Computed values

- Cd3Zn3S4Se2 (#1): DSH theoretical widest gap near the Fermi level 2.822 eV, theoretical gap between filled and empty levels 2.822 eV
- YSc4AlN6 (P3m1), neutral Y-on-Al antisite, 48-atom cell, from the pure elements: LDA (remark: doubtful: it includes the strain energy of another functional's geometry) formation energy -0.81 eV
- α-cristobalite SiO2 (P41212), (101) surface, 12.3 Å film: r2SCAN surface energy 0.65 J/m²; vs observed: SiO2 (phase not stated): mean surface energy 0.287 J/m² (surface free energy in vacuo)
- ordered GeSb2S0.5Te3.5 (#6): rVV10 volume 31.7 Å³ per atom
- Ni12Sn3Bi (#123), Zn dopant on a Ni site (site 3 of 5), doped with 4.17% zinc: r2SCAN lattice constant a 3.746 Å, lattice constant c 14.72 Å, mean distance from the doped site to its 12 nearest neighbours 2.624 Å, change in volume per atom 1.000 %
- Ta2CoRu3 (#166): OFR2 (remark: doubtful: it includes the strain energy of another functional's geometry) energy of mixing from TaCo2 and TaRu2 in the Fd-3m structure -12.44 meV/atom
- ordered IrSbTe0.5S0.5 (#4): MS2 (remark: doubtful: it includes the strain energy of another functional's geometry) formation energy -0.41 eV per atom
- In4Ga3Sb7 (#119), neutral Ga interstitial, pure-element reservoirs, 28-atom supercell: r2SCAN formation energy 1.93 eV